First-principles data

PbMg3Se4 (P-43m), lattice fixed to that of Mg3HgSe4 | GGA-PBEsol | effective mass of electrons 0.54 m₀
α-rhombohedral boron, ε_biax = -2.4% in the (10-10) plane | r²SCAN (remark: doubtful) | effective mass of electrons 0.69 m₀ [experimental value: unstrained B (β-rhombohedral, R-3m): electron mass = 4.5 m_e]
Be2CaP2 (P-3m1), lattice fixed to that of CaBe2As2 | GGA-PBEsol | effective mass of electrons 0.42 m₀
w-boron arsenide | GFN1-xTB (tight binding) | effective mass of electrons 0.51 m₀
rock-salt barium sulfide (Fm-3m), ε_biax = -1.5% in the (111) plane | RPBE | effective mass of electrons 0.46 m₀
3C-gallium phosphide, ε_biax = -2.4% in the (001) plane | revPBE | effective mass of electrons 0.32 m₀ [experimental value: GaP (F-43m): electron mass = 0.25 m_e (n-type, cyclotron mass, B along [100], pulsed-field cyclotron resonance)]
ordered AlAs0.5Sb0.5 (P-4m2), under biaxial strain of +1.5% in the (001) plane, other dimensions fixed | GGA-PBEsol | effective mass of electrons 0.10 m₀
SnTiS4 (I-4), lattice fixed to that of ZrSnS4 | GLLB-SC | effective mass of electrons 0.68 m₀
ordered BaAl0.5Ga0.5SiH (Cm) | DFT-LDA (remark: doubtful) | effective mass of electrons 0.26 m₀
rhombohedral sodium azide | r²SCAN | effective mass of electrons 1.49 m₀
GaYN2 (P3m1) | GLLB-SC | effective mass of electrons 0.18 m₀
MgTe (Cmc21) | GGA-PBEsol | effective mass of electrons 0.17 m₀
ordered Sc0.5In0.5N (R-3m), +1.8% shear deformation between [0001] and [1-100] | GGA-PBE | effective mass of electrons 0.70 m₀
3C-SiC (F-43m), +1% biaxial strain in the (001) plane, other dimensions held | GGA-PBEsol (remark: doubtful: the result may have an error that comes from the set-up or the analysis) | effective mass of electrons 0.30 m₀ [experimental value: unstrained SiC (zincblende, F-43m): electron mass = 0.31 m_e]
TiSiC2 (P-4m2), lattice fixed to that of GeSiC2 | GGA-PBE | effective mass of electrons 0.51 m₀
Li3As (P63/mmc), on the lattice of Li3P | PBEsol+SOC | effective mass of electrons 0.27 m₀
Cu2O (Pn-3m), -0.5% biaxial strain in the (001) plane | PBE+D3 | effective mass of electrons 0.95 m₀ [experimental value: unstrained Cu2O (Pn-3m): electron mass = 0.99 m_e]
cubic perovskite cesium calcium bromide (Pm-3m) | GGA-PBEsol | effective mass of electrons 0.33 m₀
rock-salt KCl (Fm-3m) | GGA-PBEsol | effective mass of electrons 0.44 m₀ [experimental value: electron mass = 0.922 m_e (polaron mass, low temperature, cyclotron resonance)]
AlBNP (P3m1), +1% [11-20] uniaxial strain, lateral dimensions fixed | rSCAN (remark: doubtful) | effective mass of electrons 0.43 m₀
calcium hexafluorosilicate (CaSiF6) (Fm-3m) | GLLB-SC | effective mass of electrons 0.69 m₀
CdCl2-type cadmium bromide (R-3m), +4.5% [11-20] uniaxial strain, lateral dimensions fixed | DFT-LDA | effective mass of electrons 0.24 m₀
AlB2N2P (I-4m2) | GGA-PBEsol | effective mass of electrons 0.33 m₀
HfSiC2 (P3m1), ε_biax = -0.8% in the (0001) plane | optB88-vdW | effective mass of electrons 0.38 m₀
ordered KI0.25Cl0.75 (Pm-3m) | GGA-PBEsol | effective mass of electrons 0.41 m₀
ordered Mg0.5Hg0.5S (P-4m2) | GGA-PBE | effective mass of electrons 0.15 m₀
Al2CaC2 (P-3m1) | GGA-PBEsol | effective mass of electrons 0.38 m₀
T2-Al2MgC2 (P-3m1), ε_biax = +1.6% in the (11-20) plane | LDA (VWN) | effective mass of electrons 0.36 m₀
AlBN2 (P3m1), uniaxial strain ∥ [1-100]: -0.75% | GGA-PBE (remark: doubtful) | effective mass of electrons 0.50 m₀
rock-salt BaTe (Fm-3m), -1% biaxial strain in the (110) plane | WC (remark: doubtful) | effective mass of electrons 0.35 m₀
cubic BaCl2 (Fm-3m), at 6 GPa | DFT-LDA | effective mass of electrons 0.77 m₀
c-boron phosphide, ε_biax = +0.75% in the (110) plane | r²SCAN (remark: doubtful) | effective mass of electrons 0.31 m₀ [experimental value: unstrained BP (zincblende, F-43m): electron mass = 0.67 m_e (300 K)]